Compound	Space group	System	Theory	Result
BaLuFe2O5	P4/mmm	-	DFT (PBEsol)	volume per atom 11.8 Å^3/atom
2H-tantalum(IV) selenide	-	-	optB88-vdW	density of states within about 0.2 eV of the Fermi energy 0.834 states/eV per atom
PbAg8	I4/mmm	-	SOGGA11	enthalpy of formation 0.01 eV per atom
Pt8Sc2P	P4/mmm	at 3 GPa	DFT (PBEsol)	density of states within about 0.4 eV of the Fermi energy 0.377 states/eV per atom